1. V_Al near the interface of coherently strained Al0.5Ga0.5N on GaN(0001), interface 2: N-polar GaN(000-1) in contact with Al0.5Ga0.5N, site 6.0 Å into Al0.5Ga0.5N with 4 N neighbours: r2SCAN meta-GGA (remark: one site in one model; one charge is only metastable; the defect moves or rebonds away from this site; a broken-symmetry spin state; the same calculation in HSE06 missed its lab check) (+2/+1) charge transition level above the VBM of GaN -0.35 eV
2. Al2O3/GaN(0001) with C_Ga near the interface, distance from interface 1 3.3 Å, within GaN, (0001) Ga-face in contact with Al2O3: TASK (remark: one site in one model; one charge is only metastable; the same calculation in HSE06 missed its lab check) (+2/+1) charge transition level above the VBM of GaN -0.19 eV
3. an N vacancy with added H and F near the interface of Si3N4 on the polar faces of GaN, 1.2 Å into the amorphous Si3N4 from interface 1, the Ga face, (0001), of GaN against Si3N4: HISS (remark: one site in one model; the same calculation in HSE06 missed its lab check) (+3/+1) charge transition level above the VBM of GaN 1.73 eV
4. V_N with H added near the fully strained Al0.25Ga0.75N/GaN(0001) interface, 1.0 Å into the Al0.25Ga0.75N from interface 1, the Ga face, (0001), of GaN against Al0.25Ga0.75N: HSE06 hybrid DFT (remark: one site in one model; a metastable level; the passivant doesn't stay bonded at the defect; this method missed its lab check) (+2/+1) charge transition level above the VBM of GaN 2.57 eV
5. near-interface N vacancy in Al2SiO5/GaN(0001), 0.8 Å into the GaN from interface 2 (N-face (000-1) GaN against Al2SiO5), site bonded to 3 Ga + 1 Si: r2SCAN meta-GGA (remark: one site in one model; one charge is only metastable; the same calculation in HSE06 missed its lab check) (-1/-2) charge transition level above the VBM of GaN 3.49 eV
6. near-interface N vacancy in SiO2/GaN(1-100), 0.5 Å deep in GaN, measured from interface 1: TASK (remark: one site in one model; a metastable level in HSE06; includes a wider rearrangement of the stack; the same calculation in HSE06 missed its lab check) (+2/+1) charge transition level above the VBM of GaN 0.94 eV
7. H_i near the HfO2/GaN(0001) interface, Ga-face (0001) GaN against a-HfO2, interface 1, 1.0 Å into the amorphous side, neighbours 1 O (charge +1) or 2 Hf (charge -1): HSE06 hybrid DFT (remark: one site in one model; a metastable level; the H stays a proton, with its electrons on the stack's own atoms; not converged with the cell's size; this method missed its lab check) (0/-1) charge transition level above the VBM of GaN 1.43 eV, E_CBM(GaN) − ε(0/-1) 1.78 eV, (0/-1) charge transition level above the VBM of amorphous HfO2 2.43 eV, separation between the amorphous HfO2 conduction-band edge and the 0/-1 trap level, EC − Et 3.12 eV